Computed values

## Ga$_{3}$Al$_{2}$N$_{4}$P (R3m, no. 160), at 9 GPa
r²SCAN results
lattice parameter a: 3.201 Å
lattice constant c: 40.17 Å
ρ: 4.893 g/cm^3
average distance from each atom to its closest neighbor: 1.930 Å
distance from nitrogen to the closest atom in its first coordination shell: 1.865 Å
longest N bond length in the first coordination shell: 1.952 Å